DFT results

[PBE] GaNbO4 (space group Pmc2_1, No. 26), shear strain of +1.5% between the [100] and [010] directions: direction-averaged hole mass m_h (harmonic mean) = 3.761 mₑ
[PBE] Cu2PbO2 (space group C2/c, No. 15), shear strain of +4.5% between the [100] and [010] directions (remark: doubtful): direction-averaged hole mass m_h (harmonic mean) = 1.528 mₑ
[r2SCAN+D4] β-BiI (space group C2/m): direction-averaged hole mass m_h (harmonic mean) = 0.529 mₑ
[LDA] marcasite-type OsSb2 (remark: doubtful: the gap is so narrow that the bands may be inverted): direction-averaged hole mass m_h (harmonic mean) = 0.409 mₑ
[rev-vdW-DF2] baddeleyite (ZrO2), biaxial ε_∥ = -1.6%, (010) plane: direction-averaged hole mass m_h (harmonic mean) = 1.454 mₑ
[optB88-vdW] B6P5As (space group Cm, No. 8): direction-averaged hole mass m_h (harmonic mean) = 0.291 mₑ
[LDA] KScTi2O6 (space group Pmm2, No. 25) (remark: doubtful): direction-averaged hole mass m_h (harmonic mean) = 2.148 mₑ
[PBE] H4NF (space group P6_3mc, No. 186) (remark: doubtful): direction-averaged hole mass m_h (harmonic mean) = 7.569 mₑ
[PBEsol] 8H-SiC (space group P6_3mc, No. 186), biaxial ε_∥ = +3%, (10-10) plane: direction-averaged hole mass m_h (harmonic mean) = 0.588 mₑ, mean in-plane normal stress in the tension-positive convention = 14.81 GPa; vs lab value: SiC (6H, P63mc): hole mass = 1 m_e (p-type, Hall measurements)
[mBJ] YPb2NbO6 (space group P4/mmm), on the lattice of ScPb2NbO6 (remark: doubtful): direction-averaged hole mass m_h (harmonic mean) = 0.714 mₑ
[r²SCAN] K6ZnSe4 (space group P63mc), -1.5% biaxial strain in the (0001) plane (remark: doubtful): direction-averaged hole mass m_h (harmonic mean) = 1.342 mₑ
[LDA] Pb2AlNbO6 (space group Pmm2, No. 25), biaxial ε_∥ = +0.75%, (001) plane: direction-averaged hole mass m_h (harmonic mean) = 0.444 mₑ, strain energy = 1.263 meV atom⁻¹, mean in-plane normal stress in the tension-positive convention = 2.489 GPa
[rSCAN] GeSi2 (space group P-3m1, No. 164), uniaxial strain ∥ [1-100]: -1.2%: direction-averaged hole mass m_h (harmonic mean) = 0.178 mₑ, strain energy = 1.578 meV atom⁻¹, uniaxial stress (tension positive) = -1.994 GPa
[PBEsol] CaPbTi2O6 (space group P4/mmm, No. 123) (remark: doubtful): direction-averaged hole mass m_h (harmonic mean) = 1.361 mₑ
[PBE+D3(BJ)] SnSiC2 (space group P63mc): direction-averaged hole mass m_h (harmonic mean) = 0.479 mₑ, modulus of rigidity (Hill average) = 116.3 GPa, modulus of elasticity (Hill average) = 279.8 GPa, elastic modulus C11 = 321.4 GPa, elastic modulus C12 = 83.21 GPa
[PBEsol] HfSiO4 (space group I4_1/amd, No. 141), uniaxial ε_[100] = +3.6%, ε_⊥ = 0: direction-averaged hole mass m_h (harmonic mean) = 2.295 mₑ
[SCAN] LaHf2TaO8 (space group I-4, No. 82) (remark: doubtful): direction-averaged hole mass m_h (harmonic mean) = 2.201 mₑ
[PBEsol] Ca5As3H (space group P6_3/mcm, No. 193): direction-averaged hole mass m_h (harmonic mean) = 0.173 mₑ
[PBEsol] GaTaC2 (space group P6_3mc, No. 186) (remark: doubtful): direction-averaged hole mass m_h (harmonic mean) = 5.259 mₑ
[LDA] LiCuCl2 (space group R-3m, No. 166), at a pressure of 9 GPa: direction-averaged hole mass m_h (harmonic mean) = 1.254 mₑ
[r2SCAN+rVV10] Pb3Ge5S3Se5, ultrathin sheet, cell parameters taken from Sn3Ge5S3Se5: direction-averaged hole mass m_h (harmonic mean) = 0.295 mₑ
[PBEsol] InGaAl3P5 (space group Imm2), -1.2% biaxial strain in the (010) plane: direction-averaged hole mass m_h (harmonic mean) = 0.292 mₑ, strain energy = 3.252 meV atom⁻¹, mean in-plane normal stress in the tension-positive convention = -2.002 GPa
[r²SCAN] Ga2AlBN4 (space group Pm, No. 6), cell parameters taken from In2AlBN4 (remark: doubtful): direction-averaged hole mass m_h (harmonic mean) = 0.443 mₑ
[PBEsol] ordered Zr0.75Ti0.25O2 (space group I-42m, No. 121), biaxial ε_∥ = +1%, (110) plane: direction-averaged hole mass m_h (harmonic mean) = 1.633 mₑ, strain energy = 0.661 meV atom⁻¹, mean in-plane normal stress in the tension-positive convention = 1.200 GPa